Calculations on the gas-phase protonolysis Nb(N(CH₃)₂)5 + CH₃OH → Nb(N(CH₃)₂)4(CH₃O) + HN(CH₃)₂ with ωB97X-D3(BJ) yield an activation entropy at 298 K and 1 bar (from separated reactants, singlet path) of -194.4 J/(mol K) and a zero-point contribution to the activation enthalpy (from separated reactants, singlet path) of 2.4 kJ/mol.

With ωB97X-D3(BJ), we obtain for Al(CH₃CH(CH₃)O)(CH₃)₂ + HBr → Al(CH₃CH(CH₃)O)(CH₃)Br + CH₄ (gas phase) an activation entropy at 298 K and 1 bar (from separated reactants, singlet path) of -154.2 J/(mol K) and a zero-point contribution to the activation enthalpy (from separated reactants, singlet path) of 1.5 kJ/mol.

With ωB97X-D3(BJ), we obtain for the gas-phase oxidative addition RhCl(CO)2 + HBr → RhHBrCl(CO)2 an activation entropy at 298 K and 1 bar (from separated reactants, singlet path) of -145.6 J/(mol K) and a zero-point contribution to the activation enthalpy (from separated reactants, singlet path) of 1.6 kJ/mol.

Calculations on gas-phase Ir(EtCp)(CO)_2 + NH₂ ⟶ Ir(cyclo[C(CHCH₃)CHCHCHCH])(CO)₂ + NH₃ with ωB97X-D3(BJ) yield an activation entropy at 298 K and 1 bar (from separated reactants, doublet path) of -144.9 J/(mol K) and a zero-point contribution to the activation enthalpy (from separated reactants, doublet path) of -2.3 kJ/mol.

With ωB97X-D3(BJ), we obtain for the reaction of Hf(OH)Cl₃ with H₂O to form Hf(OH)₂Cl₂ and HCl in the gas phase an activation entropy at 298 K and 1 bar (from separated reactants, singlet path) of -136.3 J/(mol K) and a zero-point contribution to the activation enthalpy (from separated reactants, singlet path) of -5.7 kJ/mol.

Calculations on the gas-phase ligand-exchange reaction Al(CH₃)₂Cl + SiCl(CH₃)₃ → Al(CH₃)Cl₂ + Si(CH₃)₄ with ωB97X-D3(BJ) yield an activation entropy at 298 K and 1 bar (from separated reactants, singlet path) of -191.9 J/(mol K) and a zero-point contribution to the activation enthalpy (from separated reactants, singlet path) of 7.7 kJ/mol.

Calculations on the gas-phase abstraction Mo(PhMe)2 + H → Mo(cyclo[C(CH2)CHCHCHCHCH])(PhMe) + H2 with ωB97X-D3(BJ) yield an activation entropy at 298 K and 1 bar (from separated reactants, doublet path) of -85.2 J/(mol K) and a zero-point contribution to the activation enthalpy (from separated reactants, doublet path) of -6.5 kJ/mol.

Calculations on the reaction of RuF₅ with H₂O₂ to form Ru(OOH)F₄ and HF in the gas phase with ωB97X-D3(BJ) (ωB97X-V for some structures) yield an activation entropy at 298 K and 1 bar (from separated reactants, quartet path) of -146.9 J/(mol K) and a zero-point contribution to the activation enthalpy (from separated reactants, quartet path) of -0.8 kJ/mol.

With ωB97X-D3(BJ), we obtain for the gas-phase ligand exchange WH2Cp2 + SiH2I2 → WHCp2I + SiH3I an activation entropy at 298 K and 1 bar (from separated reactants, singlet path) of -166.3 J/(mol K) and a zero-point contribution to the activation enthalpy (from separated reactants, singlet path) of 2.6 kJ/mol.

With ωB97X-D3(BJ), we obtain for the gas-phase ligand exchange SiH(CH3)3 + Si(CH3)3(N(CH3)2) → SiH(CH3)2(N(CH3)2) + Si(CH3)4 an activation entropy at 298 K and 1 bar (from separated reactants, singlet path) of -228.0 J/(mol K) and a zero-point contribution to the activation enthalpy (from separated reactants, singlet path) of 16.0 kJ/mol.

Calculations on the gas-phase protolysis Al(CH3)(OH)2 + H2O → Al(OH)3 + CH4 with ωB97X-D3(BJ) yield an activation entropy at 298 K and 1 bar (from separated reactants, singlet path) of -150.9 J/(mol K) and a zero-point contribution to the activation enthalpy (from separated reactants, singlet path) of -1.0 kJ/mol.

With ωB97X-D3(BJ), we obtain for the gas-phase allyl/chloride exchange between (C5H5)Ni(C3H5) and SiCl₄, forming (C5H5)NiCl and SiCl₃CH₂CHCH₂ an activation entropy at 298 K and 1 bar (from separated reactants, triplet path) of -152.5 J/(mol K) and a zero-point contribution to the activation enthalpy (from separated reactants, triplet path) of -1.0 kJ/mol.